First-principles data

| compound | space group | system | functional | remark | result |
|---|---|---|---|---|---|
| addition reaction RuO4 + HI → RuO3(OH)I in the gas phase | - | - | ωB97X-D3(BJ) | a species has a lower, rearranged form | H-I distance (broken bond, in the product) 4.66 Å; H-I Mayer bond order (broken bond, in the product) 0.00; Ru-I distance (new bond in the product) 2.64 Å; Ru-I Mayer bond order (new bond in the product) 1.03; H-O distance (new bond in the product) 0.97 Å; H-O Mayer bond order (new bond in the product) 0.94 |
| tetragonal CuAl2 | I4/mcm | zinc substitutional on aluminum | r2SCAN meta-GGA | - | Bader charge of Zn -0.07 e; magnetic moment of Zn 0.0 μB; relaxation volume -0.8 Å³; shortest Zn-Cu distance 2.57 Å; shortest Zn-Al distance 2.70 Å |
| hexagonal SiC | P63mc | substitutional B on the Si site at the C core of the basal 90° Shockley partial dislocation, 4H polytype, Burgers vector 1/3⟨1-100⟩, line along ⟨11-20⟩, glide plane (0001), core structure: glide set, with the double-period reconstruction, one defect per 12.3 Å of line | r2SCAN meta-GGA | this method missed its lab check in Si | binding energy to the dislocation (positive if they attract, Fermi level 0.48 eV above the valence band) 1.00 eV; binding energy to the dislocation (positive if they attract, Fermi level 2.4 eV above the valence band) 0.46 eV |
| single gas-phase pair of neutral Cs and Hf atoms | - | spin-polarized (unrestricted), lowest state found | scalar-relativistic r²SCAN | - | expectation value of S² (0.4 Å apart) 0.76; expectation value of S² (0.45 Å apart) 0.77; expectation value of S² (0.5 Å apart) 1.75; expectation value of S² (0.6 Å apart) 0.75; expectation value of S² (0.7 Å apart) 0.76; expectation value of S² (0.8 Å apart) 0.77 |
| an isolated pair of neutral Cl and Te atoms | - | lowest electronic state found, relative to the separate atoms | scalar-relativistic CCSD(T) | not checked against measurements | interaction energy (0.4 Å apart) 2935.3 eV; interaction energy (0.45 Å apart) 2136.3 eV; interaction energy (0.5 Å apart) 1602.7 eV; interaction energy (0.6 Å apart) 952.5 eV; interaction energy (0.7 Å apart) 569.4 eV; interaction energy (0.8 Å apart) 354.3 eV |
| silicon-containing Σ = 5 (001) twist boundary in face-centred cubic Rh | - | solute coverage of 1.38 nm⁻² | r2SCAN meta-GGA | this method missed its lab check | segregation energy from its most stable site in bulk Rh (negative if bound) (most stable site) -0.56 eV |
| P21/c monoclinic ZrO2 with 6.25% La and 3.12% Ge cation-site substitution and 1.56% compensating O-site vacancies | - | cell and ions relaxed to zero stress, single Zr29La2GeO63 SQS cell | GGA-PBEsol | not checked against measurements | shortest edge of the pseudocubic cell 5.178 Å; middle edge of the pseudocubic cell 5.232 Å; longest edge of the pseudocubic cell 5.325 Å |
| antiperovskite La3AlN | Pm-3m | r2SCAN structure | PBEsol + Boltzmann transport with a constant relaxation time | the same calculation in r2SCAN missed its lab check on Hall coefficients for a constant mean free path; without dispersion, so weakly bound layers or chains may lie too far apart | ordinary weak-field Hall coefficient at 295 K (negative if electron-like) -0.003 ×10⁻¹⁰ m³/C |
| CCCCC* fragmentation step giving CCC* + C2* on a NiAl(110) slab with an Al/Ni mixed termination | - | - | RPBE//rev-vdW-DF2 | - | activation barrier from the adsorbed reactant 1.44 eV |
| monoclinic HfO2 | P21/c | pair made of a carbon substitutional on oxygen and a nitrogen substitutional on oxygen, charge +1, at a 3-fold site of O, C1 symmetry, atom: the defect's N, with 1 C and 3 Hf as neighbours | r2SCAN meta-GGA | - | single-atom (Einstein) wavenumber (stiffest axis, with all other atoms held) 996 cm-1; single-atom (Einstein) wavenumber (middle axis, with all other atoms held) 575 cm-1; single-atom (Einstein) wavenumber (softest axis, with all other atoms held) 396 cm-1 |
| Ni(CO)4* fragmentation step giving Ni(CO)3* + CO* on a NiSi(111) slab with an Ni/Si mixed termination | - | - | rev-vdW-DF2 | - | Ni-C distance in the transition state (breaking bond) 2.79 Å; magnitude of the transition state's imaginary frequency (rigid slab) 86 cm-1; net Bader charge on the adsorbate in the transition state -2.44 e; zero-point correction to the forward barrier -0.03 eV |
| Li-substituted wurtzite ZnO, 8.33% on cation sites, with 4.17% of O sites vacant to compensate | - | cell and ions relaxed to zero stress, single Zn44Li4O46 SQS cell | r²SCAN+rVV10 | not checked against measurements | electromechanical coupling kt² 10.2 % |
| the reaction BHN(C(CH3)(NCH(CH3)2))(CH(CH3)2)* → iPr-amd* + BH* on Co(0001) | - | iPr-amd: N,N'-diisopropylacetamidinate | r²SCAN+rVV10//rev-vdW-DF2 | the same calculation in rev-vdW-DF2 missed its lab check; its magnetic state may differ from rev-vdW-DF2's | activation barrier from the adsorbed reactant 1.14 eV |
| Cl on O's site in amorphous InGaZnO4 | - | Fermi level at the conduction band minimum, against ½Cl2 and ½O2 | HSE06 (relaxed in HSE06) | a learned potential made the glass; not checked against measurements | standard deviation over sites of the formation energy (charge +1) 0.60 eV |
| zincite (ZnO) | - | gallium substitutional on zinc, charge state +1, free-carrier scattering neglected, defect concentration 1 × 10²⁰ cm⁻³ | r²SCAN + T-matrix and Boltzmann transport | this method missed its lab check on dopants that give free carriers | mean phonon-defect scattering rate from the mass change alone (1.5 THz) 0.0046 ns⁻¹; mean phonon-defect scattering rate from the mass change alone (2 THz) 0.018 ns⁻¹; mean phonon-defect scattering rate from the mass change alone (3 THz) 0.25 ns⁻¹; mean phonon-defect scattering rate from the mass change alone (4 THz) 0.33 ns⁻¹ |
| α-cristobalite SiO2(101) with 4.9 F per nm² | - | recoil ejection of F from the surface, kick along the outward normal to the F atom, which has 1 F-Si bond to the surface and is outermost, 1.63 nm² cell at 0 K, one trajectory after a recoil of 8.315 eV | r²SCAN molecular dynamics | - | rise of the F (at 6.14 fs) 0.53 Å; rise of the F (at 13.64 fs) 1.06 Å; rise of the F (at 23.45 fs) 1.58 Å; rise of the F (at 33.95 fs) 2.01 Å; rise of the F (at 49.29 fs) 2.51 Å; rise of the F (at 66.99 fs) 3.00 Å |
| a C vacancy near the interface of SiO2 on 4H-SiC(1-100) | - | 5.6 Å into the 4H-SiC from interface 1, at a site bonded to 4 Si | HISS | one site in one model; shallow levels aren't counted | stable charge with the Fermi level at the VBM of 4H-SiC 2 e; stable charge with the Fermi level at the CBM of 4H-SiC -4 e |
| the gas-phase ligand exchange SiF4 + SiH3N(CH3)2 → SiF3N(CH3)2 + SiH3F | - | - | transition-state theory with Eckart tunneling on ωB97M-V//ωB97X-D3(BJ) | not checked against measurements | log10 of the reaction probability per collision (100 °C, high-pressure limit) -10.9; log10 of the reaction probability per collision (200 °C, high-pressure limit) -9.9; log10 of the reaction probability per collision (300 °C, high-pressure limit) -9.2; log10 of the reaction probability per collision (400 °C, high-pressure limit) -8.7 |
| Cl-covered Ru(0001) at a coverage of 7.9 Cl atoms/nm², starting from the clean surface | - | removal of one surface atom as RuCl3(g), 0.76 nm² supercell | RPBE//r²SCAN+rVV10 | not checked against measurements; an upper bound | removal energy (at the easiest site found, with any ligands taken from the surface) 4.59 eV |
| cubic Li2PdGa | F-43m | - | r²SCAN + SOC | not checked against measurements | electron-phonon coupling constant λ 0.436; transport electron-phonon coupling constant λ_tr 0.453; logarithmic average phonon energy ω_log 14.3 meV |
| a-In–Ga–Zn–O with cation ratio In:Ga:Zn = 1:3:2 | - | Zn atom (with a share of the trapped electrons; neighbours O at 1.98, 1.99 and 2.02 Å; nearest metal Ga at 2.36 Å; 4.23 Å from the defect) at an O vacancy holding one H (charge -1; as H on metal; the missing O was bonded to 2 In, 1 Ga and 1 Zn; nearest metals Ga at 1.8 Å, In at 1.9 Å, Zn at 2.6 Å, In at 3.0 Å and Ga at 3.6 Å) | LAK ΔSCF on r²SCAN geometries | not checked against measurements; a learned potential made the glass; it may ionize in a larger cell; metals trap two of the electrons, and in HSE06 such forms are almost never as stable as charge +1; without the cell's charged background, about 0.2 eV higher per unit of positive charge | core-level Zn 2p binding-energy shift (relative to its element's mean in the defect-free film) -0.91 eV |
| polar orthorhombic (Pca21) HfO2 with Gd on 3.12% of the cation sites and Nb on 3.12% of the cation sites | - | fully relaxed, one Hf30GdNbO64 SQS, uniform shift-across (SA) switching path through Pbcm, O passing through the cation planes | r²SCAN+rVV10 | - | mean travel of the anions relative to the cations 0.689 Å; effective charge of an anion over its travel -2.04 e |
| a-In–Ga–Zn–O with cation ratio In:Ga:Zn = 2:1:1 | - | H atom (of a hydroxyl; nearest O at 1.006 and 1.60 Å; its O has Zn at 1.97 Å (which has 4 O), Zn at 2.02 Å (4 O), In at 2.24 Å (6 O)) at interstitial H (charge +1; as a hydroxyl; nearest metals Zn at 2.2 Å, Ga at 2.4 Å, Zn at 2.4 Å, In at 2.6 Å and In at 2.8 Å) | r2SCAN meta-GGA | such values missed their lab check, which had only other elements; a learned potential made the glass | quadrupole coupling C_Q of ²H 0.173 MHz; field-gradient asymmetry η 0.07 |
| B20 CoSi | P213 | Ru on Co's site | RPBE | not checked against measurements | isotropic principal value of the elastic dipole (positive if it expands the crystal) 7.4 eV |
| AlOCl⁻ formation by electron attachment to gas-phase AlOCl2 with loss of a neutral chlorine atom | - | - | ωB97M-V//ωB97X-D3(BJ) | not checked against measurements | thermochemical threshold energy at 0 K 1.70 eV |
| tetragonal HfSiSe | P4/nmm | at the r2SCAN equilibrium geometry | LAK + Boltzmann transport with a constant relaxation time | the same calculation in r2SCAN missed its lab check on Hall coefficients for a constant mean free path; so anisotropic that a polycrystal's value can lie far from the mean | ordinary weak-field Hall coefficient at 295 K (negative if electron-like) (field along a) -12.3 ×10⁻¹⁰ m³/C; ordinary weak-field Hall coefficient at 295 K (negative if electron-like) (field along c) 3.23 ×10⁻¹⁰ m³/C; ordinary weak-field Hall coefficient at 295 K (negative if electron-like) (averaged over directions) -7.12 ×10⁻¹⁰ m³/C |
| hcp Ru(0001) / Al-terminated Cmmm Al2Ti(001) junction | - | from bottom to top, interface supercell of 15:4 surface cells, strain no more than 1.8%, close-packed rows 13° off those of the crystal before | r2SCAN meta-GGA | an idealized interface | net Bader charge per area of the lower Ru -9.8 e/nm²; net Bader charge per area of the upper Al2Ti 9.8 e/nm² |
| cubic Cu | Fm-3m | interstitial F atom at an intrinsic stacking fault (ISF) on (111) | RPBE on r²SCAN geometries | not checked against measurements | segregation energy (on the lowest site in the fault, negative if bound) -0.202 eV |
| polar orthorhombic HfO2 with Ti substituting for 6.25% of the cations | - | in-plane lattice fixed to the polar phase's (001) plane at -3% biaxial strain, most stable orientation of this phase, one Hf30Ti2O64 special quasirandom structure | GGA-PBEsol | not checked against measurements | energy relative to the polar Pca21 film -61.1 meV per formula unit |
| nitrogen incorporated in place of oxygen in an amorphous oxide of In, Ga and Zn in the atomic ratio 3:1:1 | - | on the oxygen site formerly bound to gallium at 1.86 Å, zinc at 2.06 Å and indium at 2.34 and 2.48 Å | DD-PBE0 | a learned potential made the glass; not checked against measurements, and a related check on crystals missed; one site in one model | reaction energy of filling the O vacancy (negative if favourable) (from ½N2, charge 0 when empty and -1 when filled, Fermi level at the conduction band minimum) 0.25 eV; reaction energy of filling the O vacancy (negative if favourable) (from ½N2, charge +2 when empty and -1 when filled, Fermi level at the conduction band minimum) 1.45 eV |
| Ge vacancy near the pseudomorphic Si0.75Ge0.25/Si(001) interface | - | 4.9 Å into Si0.75Ge0.25 from interface 1, local environment 1 Ge + 3 Si | HSE06 hybrid DFT | one site in one model | net spin moment (charge state +1) 1 μB; shortest distance across the vacancy, Si-Ge (charge state +1) 3.05 Å; largest Hirshfeld spin of one atom, on Si (charge state +1) 0.41 μB |
| HexSH adsorbed on hydroxylated anatase TiO2(001), with 4.7 terminal OH per nm² | - | associative (non-dissociative) adsorption at 0.78 nm⁻² | r²SCAN+rVV10 | the real surface's reconstruction is left out | shortest bond from adsorbate S to surface Ti 2.74 Å |